{"formula": "Hf₂ZnAl₂", "sg": "C2/m", "xc": "r2SCAN", "nearest-neighbour Zn–Al distance [Å]": 2.44, "nearest-neighbour Hf–Al distance [Å]": 2.81}
{"formula": "CaCu₄Al₆", "sg": "P6̄m2", "xc": "r2SCAN", "nearest-neighbour Cu–Al distance [Å]": 2.44, "nearest-neighbour Ca–Al distance [Å]": 3.16}
{"formula": "KNa2PuBr6", "sg": "R3", "xc": "r2SCAN+rVV10", "nearest-neighbour Pu–Br distance [Å]": 2.88, "nearest-neighbour Na–Br distance [Å]": 2.89, "nearest-neighbour K–Br distance [Å]": 3.16}
{"formula": "Rb₂YGaCl₆", "sg": "R3̄", "xc": "r2SCAN+rVV10", "nearest-neighbour Y–Cl distance [Å]": 2.63, "nearest-neighbour Ga–Cl distance [Å]": 2.91, "nearest-neighbour Rb–Cl distance [Å]": 3.27}
{"formula": "Cs3Bi2I3Cl6", "sg": "P-3m1", "xc": "r2SCAN+rVV10", "nearest-neighbour Bi–Cl distance [Å]": 2.58, "nearest-neighbour Bi–I distance [Å]": 3.16, "nearest-neighbour Cs–Cl distance [Å]": 3.66, "nearest-neighbour Cs–I distance [Å]": 4.05}
{"formula": "Li3TlZn4F12", "sg": "Im-3", "xc": "r2SCAN", "nearest-neighbour Li–F distance [Å]": 1.98, "nearest-neighbour Zn–F distance [Å]": 2.05, "nearest-neighbour Tl–F distance [Å]": 2.80}
{"formula": "Mg₂CuN", "sg": "Cmcm", "xc": "r2SCAN", "nearest-neighbour Mg–N distance [Å]": 2.10, "closest Cu–Cu contact distance [Å]": 2.37}
{"formula": "RbNa₂AlH₆", "sg": "R3", "xc": "r2SCAN", "nearest-neighbour Al–H distance [Å]": 1.76, "nearest-neighbour Na–H distance [Å]": 2.18, "nearest-neighbour Rb–H distance [Å]": 2.61}
{"formula": "LaNiAl₃", "sg": "I4mm", "xc": "r2SCAN", "nearest-neighbour Ni–Al distance [Å]": 2.38, "nearest-neighbour La–Al distance [Å]": 3.17}
{"formula": "U₂PtSi₃", "sg": "Pmm2", "xc": "r2SCAN", "closest Si–Si contact distance [Å]": 2.32, "nearest-neighbour Pt–Si distance [Å]": 2.37, "nearest-neighbour U–Si distance [Å]": 3.06}
{"formula": "Cu₂MnTi₃Se₈", "sg": "R3̄m", "xc": "r2SCAN", "nearest-neighbour Cu–Se distance [Å]": 2.37, "nearest-neighbour Ti–Se distance [Å]": 2.56, "nearest-neighbour Mn–Se distance [Å]": 2.60}
{"formula": "Cs₂Hg₂SnI₄", "sg": "I4/mmm", "xc": "r2SCAN+rVV10", "nearest-neighbour Hg–Sn distance [Å]": 2.96, "nearest-neighbour Sn–I distance [Å]": 3.12, "nearest-neighbour Cs–I distance [Å]": 3.90}
{"formula": "Cs₄AgBi", "sg": "C2/c", "xc": "r2SCAN", "closest Ag–Ag contact distance [Å]": 3.50, "nearest-neighbour Cs–Ag distance [Å]": 3.76, "nearest-neighbour Cs–Bi distance [Å]": 3.93}
{"formula": "Y₄GaSe₃", "sg": "Cmmm", "xc": "r2SCAN", "nearest-neighbour Y–Ga distance [Å]": 2.82, "nearest-neighbour Y–Se distance [Å]": 2.91}
{"formula": "Sc₃RuPt₂", "sg": "P3̄m1", "xc": "r2SCAN", "nearest-neighbour Sc–Pt distance [Å]": 2.76, "nearest-neighbour Sc–Ru distance [Å]": 2.81}
{"formula": "Mo₂TeSeS₂", "sg": "P3m1", "xc": "r2SCAN+rVV10", "nearest-neighbour Mo–S distance [Å]": 2.43, "nearest-neighbour Mo–Se distance [Å]": 2.52, "nearest-neighbour Mo–Te distance [Å]": 2.68}
{"formula": "C12H11HgI2N9O", "sg": "P-1", "xc": "r2SCAN+rVV10", "nearest-neighbour O–H distance [Å]": 0.97, "nearest-neighbour C–H distance [Å]": 1.08, "nearest-neighbour C–N distance [Å]": 1.32, "closest N–N contact distance [Å]": 1.36, "nearest-neighbour Hg–N distance [Å]": 2.63, "nearest-neighbour Hg–I distance [Å]": 2.66}
{"formula": "SrAl₂Sn₂", "sg": "I4/mmm", "xc": "r2SCAN", "closest Al–Al contact distance [Å]": 2.58, "nearest-neighbour Al–Sn distance [Å]": 2.84, "nearest-neighbour Sr–Sn distance [Å]": 3.63}
{"formula": "LaSnTe", "sg": "I4/mmm", "xc": "r2SCAN+rVV10", "closest Sn–Sn contact distance [Å]": 3.09, "nearest-neighbour La–Te distance [Å]": 3.22}
{"formula": "C10H12Cl2N4O2Zn", "sg": "P-1", "xc": "r2SCAN+rVV10", "nearest-neighbour N–H distance [Å]": 1.01, "nearest-neighbour C–H distance [Å]": 1.08, "nearest-neighbour C–O distance [Å]": 1.23, "nearest-neighbour C–N distance [Å]": 1.28, "closest C–C contact distance [Å]": 1.39, "nearest-neighbour Zn–N distance [Å]": 1.98}
{"formula": "Sn₄BiSb₃", "sg": "Pm3̄m", "xc": "r2SCAN+rVV10", "nearest-neighbour Sn–Bi distance [Å]": 3.08, "nearest-neighbour Sn–Sb distance [Å]": 3.08}
{"formula": "Rb₂WOCl₅", "sg": "I4mm", "xc": "r2SCAN+U+rVV10", "nearest-neighbour W–O distance [Å]": 1.71, "nearest-neighbour W–Cl distance [Å]": 2.41, "nearest-neighbour Rb–Cl distance [Å]": 3.45}
{"formula": "NaCa₂InF₈", "sg": "Pmmm", "xc": "r2SCAN", "nearest-neighbour In–F distance [Å]": 2.13, "nearest-neighbour Ca–F distance [Å]": 2.23, "nearest-neighbour Na–F distance [Å]": 2.36}
{"formula": "Ca₃Ru₄Sn₄", "sg": "I4̄3m", "xc": "r2SCAN", "nearest-neighbour Ru–Sn distance [Å]": 2.55, "nearest-neighbour Ca–Sn distance [Å]": 3.29}
{"formula": "Rb2SrU2O7", "sg": "I4/mmm", "xc": "r2SCAN+U", "nearest-neighbour U–O distance [Å]": 1.99, "nearest-neighbour Rb–O distance [Å]": 2.84, "nearest-neighbour Sr–O distance [Å]": 2.87}
{"formula": "Sc₅TaRu₆", "sg": "Cmmm", "xc": "r2SCAN", "nearest-neighbour Ta–Ru distance [Å]": 2.69, "nearest-neighbour Sc–Ru distance [Å]": 2.73}
{"formula": "TiNbZn", "sg": "Fmm2", "xc": "r2SCAN", "closest Nb–Nb contact distance [Å]": 2.75, "closest Ti–Ti contact distance [Å]": 2.75, "closest Zn–Zn contact distance [Å]": 2.75}
{"formula": "K₃AgZn₂F₉", "sg": "P3̄m1", "xc": "r2SCAN", "nearest-neighbour Zn–F distance [Å]": 1.99, "nearest-neighbour Ag–F distance [Å]": 2.20, "nearest-neighbour K–F distance [Å]": 2.90}
{"formula": "Eu₂MgVO₆", "sg": "C2/m", "xc": "r2SCAN", "nearest-neighbour V–O distance [Å]": 1.87, "nearest-neighbour Mg–O distance [Å]": 2.03, "nearest-neighbour Eu–O distance [Å]": 2.38}
{"formula": "K₂NaVCl₆", "sg": "Fm3̄m", "xc": "r2SCAN+U+rVV10", "nearest-neighbour V–Cl distance [Å]": 2.38, "nearest-neighbour Na–Cl distance [Å]": 2.64, "nearest-neighbour K–Cl distance [Å]": 3.55}
{"formula": "Y6IrAs2", "sg": "P-62m", "xc": "r2SCAN+rVV10", "nearest-neighbour Y–Ir distance [Å]": 2.85, "nearest-neighbour Y–As distance [Å]": 3.03}
{"formula": "Ta₆W₅Ge", "sg": "Immm", "xc": "r2SCAN", "nearest-neighbour Ta–W distance [Å]": 2.77, "nearest-neighbour Ta–Ge distance [Å]": 2.81}